Simulation summary

r²SCAN predicts that Cs3NpO4(OH)2·3H2O [C2/c] has an average QTAIM charge of Cs of 0.90 e, an average QTAIM charge of Np of 2.91 e, an average QTAIM charge of O of -1.16 e and an average QTAIM charge of H of 0.61 e. r²SCAN gives Sr2Pt [Pnnm] a 450 nm reflectance of 34 %, a 550 nm reflectance of 51 %, a 633 nm reflectance of 59 % and a 650 nm reflectance of 60 %. r²SCAN+rVV10 predicts that orthorhombic K2InTe2 [No. 36] has a ħω_p (intraband, unscreened) of 2.73 eV, a smallest eigenvalue of the unscreened plasma frequency tensor of 0.20 eV, a position of the lowest plasmon resonance of 10.79 eV, an onset of interband transitions of 1.60 eV, a solar absorptance of an opaque sample of 69 % and a visible light transmittance of a 10 nm film of 74 %. r²SCAN+rVV10 predicts that rhombohedral Na4Ac3ScS8 [No. 166] has a zz component of the Sc electric-field-gradient tensor in its principal axis system of 0.178 ×10²¹ V/m², a η of the EFG at Sc of 0.00, a Sc quadrupolar coupling constant C_Q (absolute value) of 0.946 MHz, a highest pure quadrupole resonance frequency of scandium of 0.203 MHz, a zz component of the Ac electric-field-gradient tensor in its principal axis system of 17.7 ×10²¹ V/m² and a η of the EFG at Ac of 0.44. r²SCAN predicts that trigonal BaSrAu2Ga2 [No. 164] has a 450 nm reflectance of 57 %, a 550 nm reflectance of 59 %, a 633 nm reflectance of 60 % and a 650 nm reflectance of 62 %. r²SCAN gives rhombohedral Ir2Pd3 [No. 166] an Ir 5d projected DOS at the Fermi level (states/eV per Ir atom) of 1.17 and a Pd 4d projected DOS at the Fermi level (states/eV per Pd atom) of 1.19. r²SCAN gives KBaIrH6 [F-43m] a number of 1s electrons per hydrogen atom in filled states of 1.3 and a H 1s-band center vs. VBM (occupied states) of -2.12 eV. r²SCAN shifted to the HSE06 gap gives monoclinic Cs2K2IrO4 [No. 12] a calculated onset–gap separation (E_onset − E_gap) of 0.04 eV, an E_onset (direct absorption, α = 10/μm) of 3.94 eV, an absorption coefficient at 589 nm from direct transitions of 0.00 per μm and a theoretical maximum power conversion efficiency of a 0.5 μm thick solar cell from direct absorption of 6.8 %. r²SCAN+rVV10 predicts that orthorhombic Rb8Bi2Se [No. 71] has an E(VB) − E(VB−1) of 0.00 eV. r²SCAN gives orthorhombic TiWSi [No. 62] an Im ε_inter at ħω = 3 eV of 15 and an Im ε_inter at ħω = 5 eV of 8.6. r²SCAN+U shifted to the HSE06 gap gives monoclinic V3O5F [No. 10] a refractive index n (λ → ∞) of 2.88, an optical dielectric constant of 8.31, a refractive index at 589 nm of 2.64, a long-wavelength birefringence of 0.617, a birefringence Δn at 589 nm of 0.569 and an E_onset (direct absorption, α = 1/μm) of 1.59 eV. r²SCAN predicts that NdRh3B [Pm-3m] has a M_tot (excl. 4f) of 0.62 μB per formula unit, a magnetization excluding 4f moments of 0.095 T and a degree of spin polarisation at the Fermi energy in per cent (4f moments omitted) of -16. r²SCAN predicts that Au2InAl [R-3m] has a zz component of the In electric-field-gradient tensor in its principal axis system of -6.81 ×10²¹ V/m², a η of the EFG at In of 0.00, an In quadrupolar coupling constant C_Q (absolute value) of 127 MHz, a highest pure quadrupole resonance frequency of indium of 21.2 MHz, a zz component of the Al electric-field-gradient tensor in its principal axis system of -1.81 ×10²¹ V/m² and a η of the EFG at Al of 0.00. r²SCAN predicts that triclinic Ba2ZnSc(BO3)3 [No. 2] has an average QTAIM charge of Ba of 1.65 e, an average QTAIM charge of Zn of 1.33 e, an average QTAIM charge of Sc of 2.15 e, an average QTAIM charge of B of 2.40 e and an average QTAIM charge of O of -1.55 e. r²SCAN + SOC gives rhombohedral Cs2Na2ZnAs2 [No. 166] a hole-band spin splitting of 0.00 meV, an α (VB spin splitting) of 0.00 eV Å, a conduction-band spin splitting Δ_c of 0.00 meV and a spin-splitting parameter α of the conduction band of 0.00 eV Å. r²SCAN+rVV10 gives orthorhombic FeTaSe4 [No. 31] a cell volume per atom of 21 Å³/atom.